Q: What does HSE06-D3(BJ)//r²SCAN+rVV10 give for MoCl5 adsorbed on a full inhibitor layer of butylphosphonic acid (bound by BuPO3H2 + OH* → PC4H10O3* + H2O; 3.4 per nm²) on amorphous SiO2 surface with an OH density of 4.1 nm⁻² (surface cell area 1.45 nm²) (remark: not checked against measurements; one patch of a glass that a learned potential made; the slab has a lower form)?
A: The adsorption energy for molecular (undissociated) adsorption, negative if favourable is -0.90 eV.

Q: What does ωB97M-V//ωB97X-D3(BJ) give for the gas-phase ion-pair formation e⁻ + TiH(NHMe)3 → TiH(NHMe)2⁻ + NHMe⁺ (rearranged) + e⁻ (remark: not checked against measurements)?
A: The 0 K thermochemical threshold energy is 9.20 eV.

Q: What does DFT-r2SCAN give for an O atom (bonded to 1 In and 3 Ga; 2.74 Å from the defect) at an O vacancy holding two H (charge +2; as one H on metal and a hydroxyl; the missing O was bonded to 3 In and 1 Zn; nearest metals In at 2.1 Å, In at 2.1 Å, In at 2.6 Å, Zn at 2.7 Å and Ga at 3.2 Å) in amorphous InGaZnO4 cooled from the melt at 3 K/ps (remark: such values missed their lab check; a learned potential made the glass)?
A: The C_Q (e²qQ/h) of ¹⁷O is 1.90 MHz and the quadrupolar asymmetry parameter η_Q is 0.61.

Q: What does HISS give for Ti on Si's site in diamond cubic Si in Fd-3m (net spin 0 μB at charge 0 and 1 μB at charge -1) (remark: such values missed their lab check)?
A: The Franck–Condon shift d_FC in charge state 0, from the geometry of charge state -1 is 0.04 eV, the electron–phonon coupling strength (Huang–Rhys factor) in charge state 0, from the geometry of charge state -1 is 1.4, the effective vibrational energy ħΩ of the charge 0 state along the 0/-1 configuration coordinate is 29 meV, the Franck–Condon shift d_FC in charge state -1, from the geometry of charge state 0 is 0.04 eV, the electron–phonon coupling strength (Huang–Rhys factor) in charge state -1, from the geometry of charge state 0 is 1.3 and the effective vibrational energy ħΩ of the charge -1 state along the 0/-1 configuration coordinate is 29 meV.

Task: estimate the CCSD(T)//ωB97X-D3(BJ) result for Cl atom loss from gaseous LaCl3(PH3) to form LaCl2(PH3) (remark: not checked against measurements).
Answer: ΔE_diss(0 K) 5.48 eV

Q: What does DFT-r2SCAN give for interstitial H in amorphous In-Ga-Zn oxide (In:Ga:Zn = 3:1:2) (charge -1, as a hydroxyl whose O is bonded to Ga at 1.91 Å, Zn at 2.02 Å, with the next O 1.69 Å from H) (remark: a learned potential made the glass; this method's wavenumbers just missed their lab check)?
A: The harmonic wavenumber of the O–H stretching mode is 3229 cm^-1, the bond length d(O-H) is 0.989 Å and the net Bader charge of H is 0.61 e.

Task: estimate the DFT-HSE06 result for HfVP in Pnma (crystal structure from r2SCAN, cell edges b, a, c in order of increasing length).
Answer: Sharvin conductance per unit area through the (001) plane 0.305 ×10¹⁵ S/m², Sharvin conductance per unit area through the (100) plane 0.306 ×10¹⁵ S/m², Sharvin conductance per unit area through the (010) plane 0.261 ×10¹⁵ S/m², Sharvin conductance per unit area through the (110) plane 0.268 ×10¹⁵ S/m², Sharvin conductance per unit area through the (101) plane 0.307 ×10¹⁵ S/m² and Sharvin conductance per unit area through the (011) plane 0.270 ×10¹⁵ S/m²

Q: What does PBEsol + non-self-consistent spin-orbit coupling on rescaled r²SCAN geometries give for a free-standing [110] nanowire (d = 1.29 nm) of NbAs in I41md (modeled as a periodic Nb18As18 cell of 36 atoms) (remark: partly reconstructed from the ideal cut)?
A: The electronic density of states at the Fermi energy, N(E_F) is 0.502 states/(eV atom).